| crystal | case | functional | remark | QTAIM charge of the attacked Al center [e] | Bader charge on the leaving O atom [e] | q_Bader(F of the molecule) [e] | net atomic charge of the transferred H from Bader analysis [e] |
|---|---|---|---|---|---|---|---|
| MgAl2O4 with an amorphous structure | reaction Al-O + HF → Al-F + H-O of one molecule with one Al-O bond, at one 1.76 Å bond picked for a low transition state, with the attacked Al bonded to 4 O, and the leaving O to 2 Al and 1 Mg at angles of 109° and 151° to the bond, with the molecule beside it, before it reacts | r2SCAN+rVV10 | a learned potential made the glass; other bonds change too | 2.48 | -1.62 | -0.82 | 0.72 |